DFT results

Formula & Space group & System & Theory & Density of states within about 0.4 eV of the Fermi level [states/eV per atom] \\
\hline
C15 LaRu$_{2}$ & Fd$\bar{3}$m, no. 227 & platinum-for-ruthenium substitution (PtRu), 1-in-16 replacement & PW91 & 1.342 \\
hcp Re & P63/mmc & neutral O interstitial, 36-atom cell & DFT-PBE & 0.793 \\